First-principles data

According to GGA-PBEsol, a neutral K vacancy defect in KCu₄Se₃ (P4/mmm) (32-atom host supercell) has a density of electronic states g(E) within roughly 0.4 eV on either side of the Fermi level of 0.520 states/eV per atom.

At the GGA-PBEsol level, the (100) surface of Zr4AgCu (C2/m) (5.7 Å film) shows a density of electronic states g(E) within roughly 0.2 eV on either side of the Fermi level of 1.962 states/eV per atom.

At the GGA-PBE level, the (110) surface of NiSi2 (Fm-3m) (7.7 Å film) shows a density of electronic states g(E) within roughly 0.2 eV on either side of the Fermi level of 0.278 states/eV per atom.

At the r2SCAN meta-GGA level, In₂GaP₃ (Imm2) shows a heat of formation of -0.4 eV per atom.

According to GGA-PBEsol, a Na dopant on a Ba site in cubic BaCl₂ (Fm3̄m) (substituted fraction x = 1/8) (remark: doubtful) has a total magnetization of the cell of 0.325 μ_B and a largest local spin magnetic moment μ_spin of 0.014 μ_B.

According to GGA-PBEsol, RbBF₄ (Cmcm) has an a-axis lattice constant of 7.759 angstrom, a lattice parameter b of 7.072 angstrom and a unit cell dimension c of 7.946 angstrom.

At the r2SCAN meta-GGA level, a neutral Br vacancy defect in a sheet of Ca₂CuO₂Br₂ (28-atom host supercell) (remark: doubtful) shows a density of electronic states g(E) within roughly 0.4 eV on either side of the Fermi level of 0.087 states/eV per atom.

At the GGA-PBE level, Ga₂Al₂P₃As (Cm) shows an εs of 12.

At the rVV10 level, a Ru dopant on a Nb site in VNbS₄ (P6̄m2) (substituted fraction x = 1/4) shows a density of electronic states g(E) within roughly 0.4 eV on either side of the Fermi level of 0.351 states/eV per atom, a spin polarisation in the vicinity of the Fermi level of -21.68 %, a total magnetization of the cell of 3.933 μ_B and a largest local spin magnetic moment μ_spin of 0.866 μ_B.

In experiments on MnSi (P213), the saturation moment per atom is 0.2 μB (magnetization measurement). At the GGA-PBE level, B20 MnSi (P213) shows a total magnetic moment per atom of 0.5 μB/atom.

At the SevenNet-l3i5 (machine-learned potential) level, Hf4CN (Cmmm) (remark: without LO-TO splitting) shows a highest optical phonon frequency at Γ of 424 cm^-1.

According to GGA-PBEsol, a neutral Ag vacancy defect in Cs₂AgAlCl₆ (Fm3̄m) (40-atom host supercell) has a calculated max. energy gap near EF of 2.606 eV and a calculated gap between the highest occupied and lowest unoccupied levels of 0.000 eV.

At the GGA-PBE level, the (112̄0) face of AgBiS₂ (R3̄m) (slab thickness = 4.0 Å) (remark: doubtful: it includes the strain energy of another functional's geometry) shows a surface energy per unit area of 0.2 J m⁻².

According to revPBE, Sc₂GeSiO₇ (Cm) (remark: doubtful) has an orientationally averaged effective hole mass (harmonic average) of 3.024 m₀.

At the PBE+rVV10L level, In substituting for Sn in Heusler LiAg2Sn (Fm-3m) (1 in 8) shows a density of electronic states g(E) within roughly 0.4 eV on either side of the Fermi level of 0.243 states/eV per atom.

According to rVV10, Sn₂Pb₅GeTe₂Se₆ (Cm) has a volume of 31 Å³/atom.

According to PBE+D3(BJ), the (112̄0) face of MgCdSe₂ (R3m) (slab thickness = 6.5 Å) has a conduction band minimum below the vacuum level of 3.8 eV.

According to SevenNet-0 (machine-learned potential), Al5N2P2As (R3m) has an elastic tensor component C44 of 35.02 GPa, a ν_VRH of 0.341, a Vickers hardness (empirical model) of 5.024 GPa, a longitudinal wave speed cL in a polycrystal of 6.786 km/s, a transverse acoustic velocity vT in polycrystalline form of 3.334 km/s and a θD from elastic constants of 436.6 K.

According to DFT-LDA, the (010) face of InGaAsSb (Pmm2) (slab thickness = 11.0 Å) has an ionization potential of 4.6 eV.

At the GGA-PBEsol level, MgCdZn₄O₆ (P3m1) shows a calculated max. energy gap near EF of 0.298 eV and a calculated gap between the highest occupied and lowest unoccupied levels of 0.298 eV.

At the HSE06 hybrid DFT level, the (110) face of rocksalt YN (Fm3̄m) (slab thickness = 8.6 Å) shows a conduction band minimum below the vacuum level of 2.3 eV.

At the GGA-PBEsol level, KAgSiO₃ (C2/c) shows a smallest interatomic separation of 1.605 angstrom.

According to GGA-PBE, a neutral C vacancy defect (site 3 of 6) in PbSi₅C₆ (P3m1) (36-atom host supercell) (remark: doubtful) has a total magnetization of the cell of 0.145 μ_B and a largest local spin magnetic moment μ_spin of 0.013 μ_B.

According to DFT-LDA, CdHg3I2Br6 (Pmm2) has a me* of 0.20 m₀.

At the GGA-PBEsol level, an isolated sheet of MoO₃-II (2 layers thick) shows an orientationally averaged effective hole mass (harmonic average) of 1.177 m₀.

At the GGA-PBEsol level, Zr4CN3 (R-3m) shows a density of electronic states g(E) within roughly 0.4 eV on either side of the Fermi level of 0.303 states/eV per atom.

According to MACE-MPA-0 (machine-learned potential), HfTa₃Se₃O₅ (Pmm2) (remark: doubtful: the cell and its end members may not have kept one structure) has a mixing energy relative to HfTa₃O₈ and HfTa₃Se₈ in the Pmmm structure of 66.59 meV atom⁻¹.

In experiments on Al2O3 (α, R-3c), the formation enthalpy is -1675.7 kJ/mol. At the DFT-LDA level, theta-Al₂O₃ shows a heat of formation of -3.3 eV per atom.

At the HSE06@PBE level, the (10-10) surface of MgZnO2 (R-3m) (4.4 Å film) shows an ionization potential of 5.6 eV.

At the GGA-PBEsol level, the (100) surface of Ni4GeSi (Pmn21) (3.7 Å film) shows a surface energy per unit area of 2.0 J m⁻².

At the GGA-PBE level, the (001) surface of orthorhombic PtSi (Pnma) (6.0 Å film) shows a surface energy per unit area of 1.4 J m⁻².

According to revPBE, NaLiVBiO₆ (R3) (remark: doubtful) has an orientationally averaged effective hole mass (harmonic average) of 2.335 m₀.